UP2S7 (Fddd, no. 70), (111) surface, top layer 2 S, then S by r²SCAN+rVV10 => surface energy 0.41 J/m²
HgBeSe2 (I-42d), (110) surface, ending in Se over HgBe by DFT (r2SCAN) => surface energy 0.33 J/m²
hexagonal antiperovskite Ba3SbN (P63/mmc, no. 194), (10-10) surface, top layer Sb, then Ba, from the bulk band edges by r²SCAN+rVV10 => electron affinity 2.21 eV
Zn0.25Mg0.75GeAs2 (I-42d, no. 122), randomly mixed alloy by DFT (r2SCAN) => mixing energy 5.9 meV/atom, interaction parameter 0.127 eV per shared site, density 4.42 g/cm³, volume above Vegard's law 0.1 %